Computed values

GaNi2 (P63/mmc), (10-11) surface, without spin polarization by DFT-r2SCAN → surface energy 1.98 J/m^2
Cd2Si2AsP3 (C2), (11-1) surface by DFT-r2SCAN → surface energy 0.76 J/m^2
RuY2 (Pnma), (001) surface by DFT-r2SCAN → surface energy 0.99 J/m^2
Cu4RbS3 (P4/mmm), (103) surface by DFT-r2SCAN (remark: perhaps lowered by a distortion) → surface energy 0.32 J/m^2
Ti5Pd4P4 (I4/m), (110) surface by DFT-r2SCAN → surface energy 1.54 J/m^2
AsCdP (I212121), (011) surface by DFT-r2SCAN → surface energy 0.70 J/m^2
Ti4Ni4Si7 (I4/mmm), (501) surface, no spin by DFT-r2SCAN → surface energy 2.02 J/m^2
HAsO3 (P21/c), (100) surface by r²SCAN+rVV10 → surface energy 0.14 J/m^2
NaNb6Se8 (I-42m), (100) surface by DFT-r2SCAN → surface energy 0.32 J/m^2
Cu2SnZr (P63/mmc), (10-13) surface by DFT-r2SCAN → surface energy 1.56 J/m^2
MgMo2O5 (Cmcm), (011) surface by DFT-r2SCAN → surface energy 0.92 J/m^2
Fe11MoY (Imm2), (011) surface by DFT-r2SCAN → surface energy 2.11 J/m^2
Al2CePd2 (P4/nmm), (113) surface by DFT-r2SCAN → surface energy 1.34 J/m^2
PdAs2 (palladium diarsenide) (C2/c), (201) surface by DFT-r2SCAN → surface energy 1.02 J/m^2
Co3FeGe (Cmcm), (110) surface by DFT-r2SCAN → surface energy 2.23 J/m^2
Au3Ga2Y (C2/m), (010) surface by DFT-r2SCAN → surface energy 1.08 J/m^2
AsCuS (Pbcn), (100) surface by DFT-r2SCAN → surface energy 0.42 J/m^2
CoFe8 (I4/mmm), (321) surface by DFT-r2SCAN → surface energy 2.73 J/m^2
CaCrLaO6Ti (Pc), (001) surface by r²SCAN+U → surface energy 1.43 J/m^2
Ca2Ni6P5 (I4/mmm), (107) surface, without spin polarization by DFT-r2SCAN → surface energy 0.97 J/m^2
AlCa2NiO5 (Ima2), (101) surface by DFT-r2SCAN → surface energy 1.41 J/m^2
Mn5Fe (Cmmm), (011) surface by DFT-r2SCAN → surface energy 2.10 J/m^2
chalcopyrite As2BeSi, (102) surface by DFT-r2SCAN → surface energy 1.05 J/m^2
face-centered cubic rhodium, (331) surface by DFT-r2SCAN → surface energy 2.60 J/m^2